DFT results

| crystal | space group | method | calculated bandgap [eV] |
|---|---|---|---|
| Ir4N | Pm-3m | PBEsol | 0.00 |